| Formula | Space group | System | Method | Remark | Surface energy [J/m2] |
|---|---|---|---|---|---|
| VAlF5 | Immm | (001) surface, 7.6 Å film | r2SCAN+D3(BJ)-ATM | doubtful: it includes the strain energy of another functional's geometry | 1.11 |
| (111) L12 MnPd3 surface | Pm-3m, no. 221 | 4.4 Å thin film | PBEsol+SOC | - | 1.69 |
| (010) AuSnSbTe3 surface | P2_1/m, no. 11 | 6.4 Å thin film | vdW-DF2 | doubtful: it includes the strain energy of another functional's geometry | 0.09 |
| HfZrTi2N4 | P4mm | (110) surface, 8.8 Å film | DFT (LDA) | doubtful: it includes the strain energy of another functional's geometry | 1.81 |
| (101) Tb2BiO2 surface | I4/mmm, no. 139 | 7.4 Å thin film | SevenNet-0 (machine-learned potential) | - | 0.67 |
| (100) Li5CuO4 surface | C2/m, no. 12 | 4.5 Å thin film | DFT-PBEsol | - | 1.57 |
| VMoFe2 | P4/mmm | (110) surface, 7.7 Å film | optB86b-vdW | doubtful: it includes the strain energy of another functional's geometry | 3.15 |
| SrNi2F6 | P-31m | (11-20) surface, 7.8 Å film | DFT-PBEsol | - | 0.64 |
| (11-20) zirconium(IV) nitride surface | R-3m, no. 166 | 8.5 Å thin film | PET-OMat-S (machine-learned potential) | - | 1.78 |
| (001) Ir2Ni surface | Immm, no. 71 | 11.7 Å thin film | DFT-HSE06 | doubtful: it includes the strain energy of another functional's geometry | 3.68 |
| (001) cadmium selenide surface | P4_2/mnm, no. 136 | 10.8 Å thin film | HSEsol | doubtful: it includes the strain energy of another functional's geometry | 0.38 |
| (010) KCaBrI2 surface | P2_1/m, no. 11 | 6.9 Å thin film | PET-OMAD-S+D3(BJ) (machine-learned potential) | - | 0.40 |